DFT-r2SCAN gives MgRu (P321) an average volume per atom of 16 Å³/atom.